First-principles data

- KSbB2O6 (space group Cc, #9): DFT (r2SCAN) ε_inf 2.86, ionic dielectric constant 4.27, n 1.69, double refraction 0.093, below-bandgap Fresnel reflectance 0.066, electronic polarizability volume 11.2 Å³ per formula unit
- cotunnite-type lead bromide (space group Pnma, #62): hybrid DFT (HSE06) ε_inf 5.41, n 2.33, double refraction 0.101, below-bandgap Fresnel reflectance 0.159, electronic polarizability volume 12.9 Å³ per formula unit; vs observed: refractive index = 2.53 (white light)
- PbC12N4H10Cl2 (space group P-1): hybrid DFT (HSE06) ε_inf 3.27, n 1.81, double refraction 0.511, below-bandgap Fresnel reflectance 0.083, electronic polarizability volume 37.2 Å³ per formula unit
- Cs2PdH4 (space group P4_2/mnm, #136): hybrid DFT (HSE06) ε_inf 2.78, n 1.67, double refraction 0.015, below-bandgap Fresnel reflectance 0.063, electronic polarizability volume 14.7 Å³ per formula unit
- Sm3FeAlS7 (space group P63): r²SCAN and PBEsol+U ε_inf 7.62, ionic dielectric constant 9.32, n 2.76, double refraction 0.032, below-bandgap Fresnel reflectance 0.219, electronic polarizability volume 42.1 Å³ per formula unit
- Tl3(CO3)F (space group P63/m): DFT (r2SCAN) (remark: has imaginary modes) ε_inf 4.21, n 2.05, double refraction 0.198, below-bandgap Fresnel reflectance 0.119, electronic polarizability volume 18.1 Å³ per formula unit, wavenumber of the highest-lying longitudinal polar phonon 1426 cm-1
- MnV(PO4)2F2 (space group P-1, #2): hybrid DFT (HSE06) ε_inf 3.98, n 2.00, double refraction 0.360, below-bandgap Fresnel reflectance 0.111, electronic polarizability volume 19.8 Å³ per formula unit
- BiAlTeCl4 (space group I-4): r²SCAN and r²SCAN+rVV10 ε_inf 3.95, ionic dielectric constant 5.15, n 1.99, double refraction 0.017, below-bandgap Fresnel reflectance 0.109, electronic polarizability volume 25.3 Å³ per formula unit
- Sr3In2F12 (space group P4/mbm, #127): DFT (r2SCAN) ε_inf 2.37, ionic dielectric constant 10.4, n 1.54, double refraction 0.001, below-bandgap Fresnel reflectance 0.045, electronic polarizability volume 17.0 Å³ per formula unit
- ZnWN2 (space group P6_3/mmc, #194): hybrid DFT (HSE06) ε_inf 11.1, n 3.34, double refraction 0.763, below-bandgap Fresnel reflectance 0.290, electronic polarizability volume 7.24 Å³ per formula unit
- Ba2TiOF6 (space group Cc, #9): DFT (r2SCAN) ε_inf 2.74, ionic dielectric constant 9.20, n 1.66, double refraction 0.151, below-bandgap Fresnel reflectance 0.061, electronic polarizability volume 13.5 Å³ per formula unit
- Cr(SO4)F (space group C2/c, #15): hybrid DFT (HSE06) ε_inf 2.98, n 1.73, double refraction 0.077, below-bandgap Fresnel reflectance 0.071, electronic polarizability volume 7.61 Å³ per formula unit
- GaPSe3S (space group P1): hybrid DFT (HSE06) ε_inf 6.02, n 2.45, double refraction 0.081, below-bandgap Fresnel reflectance 0.177, electronic polarizability volume 22.3 Å³ per formula unit
- monoclinic silicon pyrophosphate (space group P2_1/c, #14): hybrid DFT (HSE06) ε_inf 2.55, n 1.60, double refraction 0.006, below-bandgap Fresnel reflectance 0.053, electronic polarizability volume 9.01 Å³ per formula unit
- SbP5 (space group Cm): hybrid DFT (HSE06) ε_inf 11.0, n 3.31, double refraction 0.516, below-bandgap Fresnel reflectance 0.288, electronic polarizability volume 25.6 Å³ per formula unit
- ZnNi9O10 (space group P-1, #2): hybrid DFT (HSE06) ε_inf 5.02, n 2.24, double refraction 0.005, below-bandgap Fresnel reflectance 0.147, electronic polarizability volume 25.2 Å³ per formula unit
- Mo2SeS3 (space group P-6m2): hybrid DFT (HSE06) ε_inf 11.7, n 3.42, double refraction 1.449, below-bandgap Fresnel reflectance 0.300, electronic polarizability volume 20.9 Å³ per formula unit
- BaLa2Se4 (space group I-42d, #122): hybrid DFT (HSE06) ε_inf 7.15, n 2.67, double refraction 0.043, below-bandgap Fresnel reflectance 0.208, electronic polarizability volume 31.8 Å³ per formula unit
- ZnInON (space group Pca21): DFT (r2SCAN) ε_inf 6.76, ionic dielectric constant 5.55, n 2.60, double refraction 0.177, below-bandgap Fresnel reflectance 0.198, electronic polarizability volume 8.59 Å³ per formula unit
- Ba2InF7 (space group P2_1/c, #14): hybrid DFT (HSE06) ε_inf 2.32, n 1.52, double refraction 0.009, below-bandgap Fresnel reflectance 0.043, electronic polarizability volume 11.7 Å³ per formula unit
- Cs2RbYF6 (space group Fm-3m): hybrid DFT (HSE06) ε_inf 2.06, n 1.44, double refraction 0.000, below-bandgap Fresnel reflectance 0.032, electronic polarizability volume 14.1 Å³ per formula unit
- Ba3Ge6O9N4 (space group P3): DFT (r2SCAN) ε_inf 3.46, ionic dielectric constant 7.24, n 1.86, double refraction 0.034, below-bandgap Fresnel reflectance 0.090, electronic polarizability volume 36.9 Å³ per formula unit
- Ba2U2O7 (space group Imma, #74): r²SCAN+U and HSE06 ε_inf 3.95, ionic dielectric constant 15.1, n 1.99, double refraction 0.008, below-bandgap Fresnel reflectance 0.109, electronic polarizability volume 22.6 Å³ per formula unit
- Sr2MnPdO6 (space group R-3, #148): hybrid DFT (HSE06) ε_inf 11.3, n 3.35, double refraction 0.100, below-bandgap Fresnel reflectance 0.292, electronic polarizability volume 21.6 Å³ per formula unit
- Cr3V(PO4)6 (space group P1, #1): hybrid DFT (HSE06) ε_inf 5.30, n 2.30, double refraction 0.219, below-bandgap Fresnel reflectance 0.156, electronic polarizability volume 58.8 Å³ per formula unit
- SrTaO2N (space group Cc): hybrid DFT (HSE06) ε_inf 5.61, n 2.37, double refraction 0.319, below-bandgap Fresnel reflectance 0.165, electronic polarizability volume 9.52 Å³ per formula unit
- Rb3(CO3)F (space group R-3c, #167): DFT (r2SCAN) ε_inf 2.27, ionic dielectric constant 4.58, n 1.51, double refraction 0.080, below-bandgap Fresnel reflectance 0.041, electronic polarizability volume 10.7 Å³ per formula unit
- Gd11Y5O24 (space group C2): hybrid DFT (HSE06) ε_inf 3.68, n 1.92, double refraction 0.001, below-bandgap Fresnel reflectance 0.099, electronic polarizability volume 69.8 Å³ per formula unit
- CdBeSe2 (space group Cm, #8): DFT (r2SCAN) ε_inf 6.15, ionic dielectric constant 3.33, n 2.48, double refraction 0.087, below-bandgap Fresnel reflectance 0.181, electronic polarizability volume 13.5 Å³ per formula unit
- cobaltomenite (CoSeO3·2H2O): r²SCAN+U and HSE06 ε_inf 2.93, ionic dielectric constant 3.38, n 1.71, double refraction 0.089, below-bandgap Fresnel reflectance 0.069, electronic polarizability volume 10.0 Å³ per formula unit; vs observed: refractive index = 1.728 (cobaltomenite, at 589 nm, single value for biaxial crystal)
- NaZnMoO4(OH) (space group Pnma, #62): DFT (r2SCAN) ε_inf 3.23, ionic dielectric constant 7.02, n 1.80, double refraction 0.075, below-bandgap Fresnel reflectance 0.081, electronic polarizability volume 11.2 Å³ per formula unit
- W3MoSe2S6 (space group P-6m2): hybrid DFT (HSE06) ε_inf 10.9, n 3.30, double refraction 1.343, below-bandgap Fresnel reflectance 0.286, electronic polarizability volume 41.1 Å³ per formula unit